Simulation summary

According to r²SCAN, Pt₃CuZn₄ (space group I4/mmm, No. 139) has a total DOS at the Fermi energy calculated with SOC of 0.24 per eV per atom and a cohesive energy with SOC of 3.64 eV per atom.
According to r²SCAN, HfFe₄As₂ (space group P4₂/mnm, No. 136) has a total DOS at the Fermi energy calculated with SOC of 0.58 per eV per atom.
According to r²SCAN, Pt₃AuZn₆ (space group P2₁/m, No. 11) has a total DOS at the Fermi energy calculated with SOC of 0.27 per eV per atom.
According to r²SCAN, Lu2Au2Sn (space group P42/mnm) has a total DOS at the Fermi energy calculated with SOC of 0.26 per eV per atom.
At the r²SCAN level, Y₂Au₃In (space group Fmmm, No. 69) shows a total DOS at the Fermi energy calculated with SOC of 0.47 per eV per atom.
According to r2SCAN+rVV10, K₂HgZnAs₂ (space group P-6m2, No. 187) has a total DOS at the Fermi energy calculated with SOC of 0.015 per eV per atom.
At the r²SCAN level, MgPdSn₃ (space group C2/m, No. 12) shows a total DOS at the Fermi energy calculated with SOC of 0.32 per eV per atom.
At the r²SCAN level, Gd₅Sn₃ (space group P6₃/mcm, No. 193) shows a total DOS at the Fermi energy calculated with SOC of 0.30 per eV per atom.
At the r²SCAN level, WPt₂ (space group Immm, No. 71) shows a total DOS at the Fermi energy calculated with SOC of 0.55 per eV per atom and a cohesive energy with SOC of 6.29 eV per atom.
At the r²SCAN level, ScPdPtZn (space group I-4m2, No. 119) shows a total DOS at the Fermi energy calculated with SOC of 0.33 per eV per atom.
At the r²SCAN level, MgAg₄Au (space group C2/m, No. 12) shows a total DOS at the Fermi energy calculated with SOC of 0.27 per eV per atom.
According to r²SCAN, HoPtGe (space group Pnma, No. 62) has a total DOS at the Fermi energy calculated with SOC of 0.39 per eV per atom.